When gaseous SiBr (name: bromosilylidyne radical) is calculated with binary-encounter-Bethe (BEB) theory on Hartree-Fock orbitals with an ωB97M-V threshold (remark: this method missed its lab check), the maximum total electron ionization cross section σ_max is 8.18 Å².
When a C atom (bonded to 3 C at 1.56 to 1.57 Å; 0.5 Å from the defect's centre; 6.5 Å into the 4H-SiC from the interface) at a Si vacancy (charge +1; spin moment 1 μB; 6.8 Å into the 4H-SiC from the interface) in a stack of SiO2 film on (11-20)-oriented 4H-SiC is calculated with r2SCAN ΔSCF on HSE06 geometries (remark: atoms' shifts narrowly missed their lab check; one small model of the interface; the mean of any spin-split line; atoms move off their sites), the defect-induced shift in the C 1s binding energy of the same atom is 2.57 eV.
When the decomposition step of surface-bound cyclic CH2CH2CH2CH2CH2 to cyclic CH2CH2CH2CH2CH plus adsorbed H on Ir(100) is calculated with r2SCAN+rVV10//rev-vdW-DF2 (remark: not checked against measurements), the ΔE_rxn (species adsorbed separately) is -0.58 eV.
When Si on Al's site next to Y on Al's site in wurtzite AlN in P63mc (charge -1) is calculated with r2SCAN (remark: such values missed their lab check, which had only other elements), the Al 2p XPS binding energy shift from the pristine host (initial-state approximation, one atom 2.4 Å away from the defect center) is -0.73 eV, the Al 2p XPS binding energy shift from the pristine host (initial-state approximation, one atom 2.7 Å away from the defect center) is -0.30 eV, the Al 2p XPS binding energy shift from the pristine host (initial-state approximation, one atom 2.8 Å away from the defect center) is -0.45 eV, the Al 2p XPS binding energy shift from the pristine host (initial-state approximation, one atom 3.4 Å away from the defect center) is -0.51 eV, the initial-state Al 2p core-level binding-energy shift relative to the perfect crystal (single atom 3.5 Å from the defect center, lower value of the 2 inequivalent sites at that distance) is -0.45 eV and the initial-state Al 2p core-level shift (CLS, binding-energy scale) from pristine bulk for one atom in the shell 3.5 Å from the defect center, higher in value of the shell's 2 site classes is -0.28 eV.
When a vacancy of O next to interstitial H in monoclinic HfO2 in P21/c (on the O site with 3 Hf neighbours at a mean 2.08 Å, net spin 1 μB at charge 0 and 0 μB at charge -1, in a metastable form at charge -1) is calculated with HISS (remark: one charge is never the lowest (negative U); the host also self-traps holes; such values missed their lab check), the vertical emission energy for recombination of a valence band hole with the defect in charge state -1 is 4.12 eV.
We ran rev-vdW-DF2//r2SCAN+rVV10 on the reaction HBr(g) → HBr(surface, split or whole) on HBr-adsorbed Cu2O(111) (surface density 9.7 HBr nm⁻², no preadsorbed species) (A = 1.24 nm² per surface cell) (remark: not checked against measurements; a rebuilt layer, which a real surface needn't reach) and found that its average reaction energy from zero to this coverage is -1.38 eV and its mean energy change of the reaction on going from 7.3 nm⁻² to this coverage is -0.89 eV.
When Rh migration by the interstitial mechanism in ZrB2 in P6/mmm is calculated with PBEsol on r2SCAN geometries (remark: not checked against measurements), the migration barrier within the (001) plane is 2.74 eV, the activation energy for migration in three dimensions is 3.14 eV, the relative energy of the true interstitial configuration, referenced to the most stable configuration with the atom on a host site is 2.29 eV and the interstitial migration energy Em along a path that never takes a substitutional site is 0.45 eV.
When As on O's site in alpha-Al2O3 in R-3c (net spin 0 μB at charge +3 and 1 μB at charge +2, in a metastable form at charge +3) is calculated with HSE06 + one-dimensional multiphonon theory (remark: it has rearranged away from the named sites; one charge is never the lowest (negative U); the repulsion is overstated; such values missed their lab check badly, and real capture can be far faster), the hole capture cross-section σp at 300 K via direct multiphonon emission, defect charge q = +2 before capture is 7.8e-23 cm², the hole capture cross-section σp at 150 K via direct multiphonon emission, defect charge q = +2 before capture is 1e-24 cm², the hole capture cross-section σp at 450 K via direct multiphonon emission, defect charge q = +2 before capture is 8.5e-22 cm², the direct multiphonon rate coefficient for hole capture at T = 300 K into the defect with initial charge q = +2 is 6.2e-16 cm³/s and the apparent activation energy Eσ for hole capture at charge +2, from the cross-section near 300 K is 0.16 eV.
When the gas-phase reaction Mo(cyclo[CH2CHCHCHCHCHCH])(CO)2 + Si(CH3)(OSiH3)3 → Mo(cyclo[CH2CHCHCHCHCHCH])(Si(OSiH3)3)(CH3)(CO)2 (second reactant: a molecular model of a methyl; surface modeled: a low-k organosilicate) is calculated with ωB97M-V//ωB97X-D3(BJ), the transmission coefficient κ (Eckart tunneling, highest TS, 100 °C) is 1, the transmission coefficient κ (Eckart tunneling, highest TS, 200 °C) is 1, the transmission coefficient κ (Eckart tunneling, highest TS, 300 °C) is 1 and the transmission coefficient κ (Eckart tunneling, highest TS, 400 °C) is 1.
We ran r2SCAN on an O atom (bonded to 1 Ga and 3 Zn at 1.86 to 2.06 Å) in In-Ga-Zn oxide (amorphous, 3:1:1 metal atomic ratio) (quenched, defect-free, sample ID 5) (remark: such values missed their lab check; a learned potential made the glass) and found that its C_Q(¹⁷O) is -2.94 MHz and its η (EFG) is 0.58.
We ran r2SCAN+rVV10 on the etch step HF(g) → F (on 1 In) + H (on 1 As) (HF splitting its H-F bond, starting over In and As) on bare InAs(110) (1.57 nm² cell) (remark: its k-points omit Γ, so the gap may be too wide) and found that its calculated HOMO–LUMO gap of the thin slab before the step, including surface states is 1.68 eV, its calculated transition-state bandgap of the thin slab with surface states is 1.65 eV and its calculated thin-slab band gap including surface states with the products adsorbed is 1.65 eV.
We ran r2SCAN+rVV10 on the band of the symmetric Si-C stretch of CH3 bonded to Si (mixed with the symmetric Si-O stretch of O bonded to two Si; one mode per cell) at the reacting site before the step O-SiMe3* + BCl3 → O-BCl2* + SiMe3Cl (earlier: SiMe3(NMe2) binds at O-H and loses NMe2 as HNMe2) on α-cristobalite SiO2(101) surface with 4.9 single silanol groups per nm² (A_cell = 1.6 nm²) (remark: not checked against measurements; less sure, as it couples to atoms that were held) and found that its absolute IR intensity A per cell (E-field perpendicular to the surface) is 5.8 km/mol.
We ran rev-vdW-DF2//r2SCAN+rVV10 on the reaction WF6 → WF5* + F* (dissociative adsorption) on Au(111) surface, no adsorbates or surface termination groups (lateral cell area of 1.16 nm²) (remark: r2SCAN+rVV10 missed its lab check on barriers) and found that its forward reaction barrier from the adsorbed state is 2.27 eV, its ΔE‡ measured from the infinitely separated reactants is 2.03 eV and its overall barrier height, largest energy difference between any state and a later, higher one is 2.27 eV.
We ran HSE06 on interstitial oxygen paired with a vacancy in diamond-cubic germanium (total magnetic moment 1 μB for q = -1 and 0 μB for q = -2) and found that its E(1−/2−) - E_VBM is 0.59 eV and its E_CBM - E(1−/2−) is 0.20 eV.
When a Zn atom (bonded to 4 O; 3.08 Å from the defect) at interstitial H (charge +1; as a hydroxyl; nearest metals In at 2.6 Å, Zn at 2.7 Å, In at 2.8 Å, In at 2.8 Å and Ga at 2.9 Å) in In-Ga-Zn oxide (amorphous, 5:1:6 metal atomic ratio) is calculated with r2SCAN (remark: not checked against measurements; a learned potential made the glass; without the cell's charged background, about 0.2 eV higher per unit of positive charge; with the core hole its sign may differ), the initial-state Zn 1s binding energy relative to the average for zinc in the defect-free film is -0.18 eV and the initial-state ΔBE(Zn 1s) vs. the same atom without the defect is -0.09 eV.
We ran HSE06+D3(BJ) on a near-interfacial O vacancy in the am-Al2O3/SnO(001) heterostructure (6.1 Å from interface 2 on the amorphous Al2O3 side, site bound to 3 Al, Fermi energy at the SnO valence band edge, chemical potential from molecular O2) (remark: one site in one model; not converged with the cell's size; not checked against measurements) and found that its formation energy (q = 0) is 6.17 eV.
We ran optB86b-vdW on r2SCAN geometries on a rhenium dopant on a zirconium site in zirconium disilicide in Cmcm (remark: not checked against measurements) and found that its defect formation energy of dissolved Re, chemical potentials fixed by bulk Re and bulk Zr is 3.35 eV.
When the reaction O2* → 2 O* on Al/Cu-terminated η2-CuAl(001) (axes b < c < a) is calculated with optB88-vdW//rev-vdW-DF2 (remark: not checked against measurements), the ΔE_rxn (species adsorbed separately) is -4.13 eV.
When a surface Cu atom (bonded to 9 Cu, and to 2 Co of the adsorbate; level with the adsorbate-free surface's top heavy atom) beside intact adsorbed Co2(CO)8 on adsorbate-free Cu (111) facet (coverage 1.14 × 10¹⁴ cm⁻²) is calculated with PBEsol ΔSCF on r2SCAN+rVV10 geometries (remark: its lab check passed, but had no case like this; at best metastable, as a reacted form is lower), the binding energy of the Cu 2p3/2 photoemission line (zero at the Fermi level, calibrated using one measured line) is 932.74 eV and the XPS chemical shift of Cu 2p3/2 from the substrate component is -0.07 eV.
When CH3C(CH2)(CH3)NH2 adsorbed on Pt(111) is calculated with r2SCAN+rVV10//rev-vdW-DF2 (remark: the same calculation in rev-vdW-DF2 missed its lab check), the E_form (ref. CH4(g), NH3(g), H2(g)) is 1.48 eV.
We ran HSE06 on a ruthenium dopant on a zirconium site in monoclinic zirconium oxide (charge -1, spin 1/2, about C1 symmetry, nucleus: O with 3 Zr at 2.14 to 2.26 Å and 1 Ru at 2.16 Å, 2.16 Å from the atom with the most spin) and found that its smallest-magnitude principal value of the ¹⁷O hyperfine tensor is -4.85 MHz, its ¹⁷O principal hyperfine coupling constant (middle by magnitude) is -6.09 MHz, its largest-magnitude principal value of the ¹⁷O hyperfine tensor is -17.4 MHz and its core-polarization contribution to the ¹⁷O isotropic hyperfine coupling constant is 1.90 MHz.
When a Zn atom (bonded to 4 O at 1.94 to 2.10 Å) in In-Ga-Zn oxide (amorphous, 1:3:6 metal atomic ratio) (quenched, defect-free, sample ID 7) is calculated with r2SCAN (remark: such values missed their lab check; a learned potential made the glass), the nuclear quadrupole coupling constant C_Q of ⁶⁷Zn is 24.5 MHz and the η (EFG) is 0.33.
When the etch step (*Si)(*SiH)2SiF + HF(g) + NH3(g) → (*SiH)2SiF2 + *SiH + NH3(g) (HF breaking the Si-Si back bond, with NH3 as the proton's relay) on slab of Si(110) whose top-layer atoms are each capped with one H (1.25 nm² slab model) is calculated with HSE06-D3(BJ)//r2SCAN+rVV10 with a ωB97M-V cluster correction (remark: not checked against measurements), the total binding energy of the two coadsorbed reactants relative to the free molecules and surface (negative if bound) is -0.86 eV, the energy of reaction for infinitely separated reactants and products is -1.02 eV, the energy of reaction from infinitely separated reactants to surface-bound products prior to desorption is -1.20 eV and the energy required to desorb the volatile reaction product is 0.19 eV.
When defect complex of C_O and H near the interface of amorphous HfO2 on amorphous InGa3Zn2O8 (in the amorphous InGa3Zn2O8, 6.8 Å away from interface 2) is calculated with r2SCAN (remark: one site in one model; one charge is only metastable; includes a wider rearrangement of the stack; an unsure charge correction; its depth differs with its charge; the same calculation in HSE06 missed its lab check), the (+5/+4) charge transition level above the VBM of amorphous InGa3Zn2O8 is 2.90 eV.
We ran collision-limit rate theory on ωB97M-V//ωB97X-D3(BJ) on the gas-phase protolysis RhCl(PF3)2 + HN(CH3)2 → Rh(N(CH3)2)(PF3)2 + HCl (remark: this method missed its lab check on rates; no saddle was found, and the real rate may be far lower; the pair may be trapped as a complex) and found that its common logarithm of an upper bound on the second-order rate coefficient in cm³ molecule⁻¹ s⁻¹ at 100 °C in the infinite-pressure limit is -21.2, its common logarithm of an upper bound on the second-order rate coefficient in cm³ molecule⁻¹ s⁻¹ at 200 °C in the infinite-pressure limit is -19.0, its common logarithm of an upper bound on the second-order rate coefficient in cm³ molecule⁻¹ s⁻¹ at 300 °C in the infinite-pressure limit is -17.6 and its common logarithm of an upper bound on the second-order rate coefficient in cm³ molecule⁻¹ s⁻¹ at 400 °C in the infinite-pressure limit is -16.5.
When an In atom (with a share of the trapped electrons; neighbours O at 2.13, 2.36, 2.37 and 2.41 Å; nearest metal Zn at 3.17 Å; 2.02 Å from the defect) at an O vacancy (charge 0; the missing O was bonded to 2 In and 1 Zn; nearest metals In at 2.0 Å, Zn at 2.3 Å, In at 2.6 Å, Zn at 2.6 Å and In at 3.0 Å) in In-Ga-Zn oxide (amorphous, 2:1:3 metal atomic ratio) is calculated with r2SCAN (remark: not checked against measurements; a learned potential made the glass; it may ionize in a larger cell; with the core hole its sign may differ), the initial-state In 1s binding energy relative to the average for indium in the defect-free film is 0.32 eV and the initial-state ΔBE(In 1s) vs. the same atom without the defect is 0.13 eV.
When ZrCl4 adsorption on clean P4_2/mnm GeO2(110) (molecularly adsorbed at 0.93 per nm²) is calculated with HSE06-D3//r2SCAN+rVV10 (remark: not checked against measurements; depends on the slab's thickness), the E_ads (negative for stable adsorption) is -2.56 eV.
When a magnesium dopant on a gallium site paired with a hafnium dopant on a gallium site in monoclinic gallia (charge +1, spin 1/2, on the Ga site with 6 O at a mean 2.00 Å and the Ga site with 6 O at a mean 2.00 Å, about C1 symmetry, nucleus: O with 2 Ga at 1.92 to 2.09 Å and 1 Mg at 2.12 Å, with the most spin) is calculated with DD-PBE0 on HSE06 geometries, the ¹⁷O isotropic hyperfine coupling constant is -54.1 MHz, the ¹⁷O dipolar hyperfine coupling T (A∥ = a_iso + 2T) is -131 MHz, the CQ(¹⁷O) is -14.3 MHz and the net spin within the atom's Voronoi cell is 0.885 electrons.
When a V_O filled by one H in amorphous In-W-O, In:W = 5:1 (averaged across sites) is calculated with r2SCAN (remark: a learned potential made the glass; not checked against measurements; only 6 of 12 sites gave a value), the H incorporation energy per atom in the vacancy, referenced to H2 gas, charge +2 when empty and +1 when filled, Fermi level at the CBM (negative is favorable) is -0.34 eV.
When the etch step CCl4(g) → C (on 5 W) + 4 Cl (each on 2 W) (CCl4 breaking its C-Cl bond) on bare tetragonal W2N(001), of the β-Mo2N type (1.46 nm² cell) is calculated with r2SCAN+rVV10 (remark: the surface is metastable, as it has a lower form), the change in zero-point energy from the separated reactants to the product is -0.01 eV.
When the reaction Ni(tmeda)(C2H4)Cl* → Ni(tmeda)Cl* + C2H4* on Al-terminated Ni2Al3(10-11) (tmeda: tetramethylethylenediamine) is calculated with rev-vdW-DF2 (remark: the saddle has no imaginary mode on a rigid slab), the Ni-C separation at the saddle point for the dissociating bond is 2.64 angstrom, the net Bader charge of the adsorbate at the transition state is -3.16 e and the ZPE correction to Ea,fwd is -0.01 eV.
When gaseous Cr(CO)4(CNMe) (name: tetracarbonyl(methyl isocyanide)chromium) is calculated with B2GP-PLYP-D3(BJ)//ωB97X-D3(BJ) (remark: not checked against measurements; the double hybrid and the other functionals disagree; spin-contaminated), the E(neutral) − E(anion) with both at the neutral equilibrium geometry is 0.24 eV.